DFT results

Formula & Space group & Case & measured & Theory & Result \\
\hline
rock-salt SrS & Fm-3m & at 4 GPa & SrS (NaCl type, Fm-3m) at ambient pressure: smallest direct gap = 4.83 eV (single crystal, 2 K, direct gap at X point) & GW (G0W0@PBE) & computed minimum direct energy gap 4.381 eV \\
Hf$_2$N$_2$S & P$\bar{3}$m1 & pressurized to 12 GPa & - & PBEsol & lowest zone-center optical phonon frequency (negative if imaginary) 127.2 cm-1; c-axis lattice thermal conductivity at 300 K 16.69 W m⁻¹ K⁻¹ \\